Crystal	Space group	Case	Functional	Result
V4Cr3Ru	Pmmm	-	HSE12	density of states within about 0.4 eV of the Fermi level 0.472 states/eV per atom
Pt7In	Fm-3m	-	HSE12	density of states within about 0.4 eV of the Fermi level 0.717 states/eV per atom
Y3Cu4Si4	C2/m, no. 12	Lu_Y defect (12-fold site), sublattice concentration 1/9	AM05	density of states within about 0.4 eV of the Fermi level 0.244 states/eV per atom
fluorite-type AuIn2	-	Cr_Au defect, sublattice concentration 1/8	r²SCAN	density of states within about 0.4 eV of the Fermi level 0.340 states/eV per atom; spin polarisation near the Fermi level -6.41 %; net spin moment of the cell 4.42 μB; largest spin moment on one atom 3.893 μB